Within r2SCAN+rVV10, Rb$_3$GeSe$_3$ [C2/m, monoclinic] is found to have a net magnetization of 0.0 Bohr magnetons per atom.
FeNiPt [Imm2] was studied in r2SCAN, where its net magnetization equals 1.4 Bohr magnetons per atom.